Simulation summary

W4Ru2CoCu (Amm2), +2% uniaxial strain along [001]
functional: r²SCAN
calculated band gap: 0.00 eV

chromium thiophosphate, 2D slab
functional: HSE06
calculated band gap: 2.15 eV

ZrSnS2Se2, sheet, +1% biaxial strain in its plane
functional: r²SCAN+rVV10
calculated band gap: 0.22 eV

CrZr2NbN4 (I-4m2), spins ferromagnetic
functional: HSE06
calculated band gap: 0.00 eV

CuPN2 (I-42d), +0.8% biaxial strain in the (100) plane
functional: DD-PBE0
calculated band gap: 3.20 eV

AgZn<sub>2</sub>ScSe<sub>4</sub> (Pm)
functional: revM11
calculated band gap: 6.42 eV

ScPt<sub>2</sub>Cd (Fm-3m)
functional: r²SCAN+SOC
calculated band gap: 0.00 eV

C<sub>6</sub>H<sub>18</sub>B<sub>3</sub>Cl<sub>6</sub>N<sub>3</sub>Pb<sub>3</sub> (R3c)
functional: rVV10
calculated band gap: 2.62 eV